Compound & Symmetry & System & Theory & Remark & Result \\
\hline
reaction cyclo[CH2CH2CH2CHCHCH]* → chd* + H* on Si/Ti-terminated C54-TiSi2(131) (axes a < b < c) & - & chd: 1,3-cyclohexadiene & rev-vdW-DF2 & not checked against measurements & reaction energy (each species adsorbed separately) 0.09 eV \\
the reactant complex of the gas-phase abstraction Co(acac)2 + NH2 → Co(CH3C(O)CHC(CH2)O)(acac) + NH3 & - & quintet; acac: acetylacetonate & PW6B95-D3(BJ)//ωB97X-D3(BJ) & not checked against measurements & enthalpy at 298 K relative to the separated reactants -58.5 kJ/mol \\
reaction ZrCpCl2* + AlH3Cl* → ZrHCpCl2* + AlH2Cl* on Al-terminated D023-ZrAl3(110) & - & - & rev-vdW-DF2 & this method missed its lab check & activation barrier from the separately adsorbed reactants 0.98 eV \\
rhombohedral bismuth(III) selenide & - & oxygen interstitial defect & r2SCAN+rVV10 with HSE06 band edges & a lower state may be missing; a further charge may be stable; this method missed its lab check & highest stable charge 0.00 e; lowest stable charge -2 e \\
MgO(111), fluorinated (13.1 μ-F per nm²), with 8.7 HF adsorbed per nm² & - & removal of one surface atom as H2O(g), simulation cell with a 0.92 nm² cross-section parallel to the surface & rev-vdW-DF2//r2SCAN+rVV10 & not checked against measurements; a rebuilt layer, which a real surface needn't reach; an upper bound & removal energy (at the easiest site found, with any ligands taken from the surface) 1.13 eV \\
carbon & Fd-3m & titanium interstitial defect, electrically neutral & r2SCAN + T-matrix & not checked against measurements & lowest resonant phonon-scattering frequency (sharp or broad, from the scattering phase shifts) 10 THz \\
Al(CH3)2 adsorbed on Al/Ir-terminated IrAl(110) precovered with 15.6 Ir per nm² & - & 1.02 nm² cell & rev-vdW-DF2 & an adsorbed state may be short-lived & shortest bond from adsorbate Al to surface Ir 2.45 Å; shortest bond from adsorbate C to surface Ir 2.18 Å; longest Al-C bond length within the adsorbate 2.31 Å; longest C-H bond length within the adsorbate 1.11 Å \\
diamond-cubic germanium & - & fluorine interstitial defect next to a substitutional indium dopant, global-minimum configuration found for each charge state & hybrid DFT (HSE06) & it may have changed its form & change in formation energy at +2% biaxial strain in the (001) plane in the most favourable orientation (charge 0) -334 meV; change in formation energy at +1% strain under uniaxial stress along [110] in the most favourable orientation (charge 0) -108 meV \\
SiClI* → SiCl* + I* on Si-terminated HfSi(210) (b < c < a) & - & - & rev-vdW-DF2 & this method missed its lab check & activation barrier from the adsorbed reactant 0.12 eV \\
amorphous ZrO2 with one added Ni atom & - & charge state +3, E_F at midgap, averaged over the lowest-energy site of each cell & DD-PBE0 on r2SCAN geometries & not checked against measurements; a learned potential made the glass & solution energy (against a free Ni atom) -2.76 eV \\
H2O2-mediated In-N cleavage of cluster In(OH)2(H2O)-NHIn(OH)2(H2O) (modelling InN) in aqueous solution, O-O bond kept & - & 3 added explicit waters, c(etchant) = 1 mol/L, via initial addition of the new group to the metal & ωB97M-V/SMD//B3LYP-D4 & this method missed its lab check; the metal has fewer neighbors than in many solids, so may react far more easily than its film; the metal may hold too few waters; ωB97M-V's barriers on metals are below measured ones; forms with a further bridge, which can be much lower, were left out & gas-phase electronic part of the Gibbs energy barrier at 25 °C 41.9 kJ/mol; continuum solvation part of the Gibbs energy barrier at 25 °C 15.4 kJ/mol; zero-point part of the Gibbs energy barrier at 25 °C 0.3 kJ/mol; thermal enthalpy part of the Gibbs energy barrier at 25 °C -2.4 kJ/mol; entropic (-TΔS) part of the Gibbs energy barrier at 25 °C 4.5 kJ/mol \\
hydroxylated m-HfO2(-111) slab with 2.3 singly coordinated and 2.3 bridge-bonded OH groups per nm² of surface & - & F atom (bonded to Hf of the surface; accepting an H bond from O) of reacted SiMe3F (split into C3H9Si (on O) and F (on Hf)), surface coverage 0.76 nm⁻² & PBEsol ΔSCF on r2SCAN+rVV10 geometries & its lab check passed, but had no case like this; other products may be lower & core-level F 1s binding energy (from the vacuum level of the adsorbate-free surface, calibrated to one measured line) 689.28 eV \\
PtSSe (S/Pt/Se, bottom to top) atop monolayer ZrS2, AbC CaB stacking & - & site order bottom to top, uppercase = anion, coherently strained layers & r2SCAN+rVV10 & not checked against measurements & energy relative to AbC AbC stacking 93.34 meV per unit cell; interlayer spacing between the facing atomic planes 3.602 Å; electrostatic potential step (vacuum above minus below) 819.5 mV \\
non-crystalline In–Ga–Zn oxide with [In]:[Ga]:[Zn] = 3:1:1 & - & O atom (bonded to 3 In; 2.94 Å from the defect) at interstitial H (charge -1; as H on metal; nearest metals Zn at 1.6 Å, In at 1.9 Å, In at 3.0 Å, In at 3.4 Å and In at 3.5 Å) & DFT (r2SCAN) & such values missed their lab check; a learned potential made the glass; usually not the lowest form at this charge & quadrupole coupling C_Q of ¹⁷O 5.67 MHz; field-gradient asymmetry η 0.36 \\
AlSb (F-43m) with 6.25% of the Al atoms replaced by Cd (1.1×10²¹ cm⁻³) & - & periodically arranged neutral impurities, cell dimensions from r2SCAN+rVV10 for the undoped crystal, no spin-orbit interaction & LAK on r2SCAN geometries & the same calculation in HSE06 missed its lab check & optical effective mass of the holes 0.457 m_e; unscreened plasma energy 1.80 eV \\
bare GaAs(110) & - & surface As atom (bonded to 3 Ga, and to Zr of the adsorbate; 0.2 Å below the adsorbate-free surface's top heavy atom; one of 2 alike) beside intact adsorbed ZrCl4, coverage 0.74 per nm² & r2SCAN+rVV10 & - & bond length As-Ga 2.44 Å; bond length As-Zr (to the adsorbate) 2.98 Å \\